Computed values

r²SCAN predicts that rhombohedral YAu4Zn2Al intermetallic (#166) has a bulk modulus of 109 GPa.